DFT results

An O vacancy holding two H (charge +1; as two H on metals; the missing O was bonded to 2 In and 1 Ga; nearest metals Ga at 1.7 Å, In at 2.0 Å, In at 2.4 Å, Ga at 3.3 Å and Zn at 3.9 Å) in InGaZnO4 (amorphous, low density, 4.75 g/cm³) was studied in r2SCAN meta-GGA (remark: not checked against measurements; a learned potential made the glass; the structure isn't a minimum in HSE06; this form is never the stable one in HSE06), where its standard deviation of the whole ESR pattern from In, Ga and H hyperfine splittings equals 30.4 mT, its standard deviation of the whole ESR pattern from In, Ga and H hyperfine splittings (without the nucleus that adds most) equals 23.4 mT and its participation ratio of the spin (as a share of a cell of about 170 atoms) equals 0.022.